Calculated properties

According to DFT (LDA), Pb2SeS (P4/mmm) (remark: doubtful: the cell and its end members may not have kept one structure) has an energy of mixing ΔE_mix (reference states: PbS and PbSe, both in space group Fm-3m) of 12.04 meV atom⁻¹.